* VPt2Ag [P4/mmm]: r2SCAN states at Fermi level with spin-orbit coupling 0.69 per eV per atom
* Gd2YN3 [P-3m1]: r2SCAN interband onset 0.36 eV, sunlight absorbed by an opaque piece 72 %, daylight through a 10 nm film 57 %, width of hyperbolic range 0.00 eV, mean interband ε2 from 800 to 2500 nm 5.1
* ZnMnS2 [R3m]: r2SCAN calculated least direct gap 2.26 eV
* NdTe [Fm-3m]: r2SCAN+rVV10 electrons per atom (filled shells, Nd 5d) 2.3, electrons per atom (filled shells, Te 5s) 1.6, band centre from the Fermi level (filled shells, Te 5s) -12.62 eV, electrons per atom (filled shells, Te 5p) 4.4, band centre from the Fermi level (filled shells, Te 5p) -4.33 eV
* PbCu4(AsO4)3 [P-1]: HSE06 calculated band gap 1.19 eV
* MgGa2SnO6 [R3]: r2SCAN volume 10.4 Å³ per atom
* Cs2TaAt6 [I4/mmm]: r2SCAN+rVV10 net moment 0.00 μB per atom
* ordered Rb1.5Li0.5PuSe3 [C2/m]: r2SCAN+rVV10 effective density of valence states at 300 K 5e+20 per cm³, distance to the next valence band of its spin 0.00 eV, distance to the valence top of the other spin 0.56 eV
* CaMn8O16 [Pc]: r2SCAN+U hole mass (along b) 2.2 m_e
* Ba2Ag4Ga3Sn [P-4m2]: r2SCAN bulk modulus 55 GPa
* Zr(SO4)2 [Pnma]: r2SCAN electron density of states mass 4.9 m_e, effective density of conduction states at 300 K 2.7e+20 per cm³, distance to the next conduction band 0.00 eV, hole mass 7.9 m_e, hole density of states mass 9.8 m_e, effective density of valence states at 300 K 7.7e+20 per cm³
* RbK2TlBr4 [P2/m]: r2SCAN + spin-orbit coupling r2SCAN gap with the coupling 3.91 eV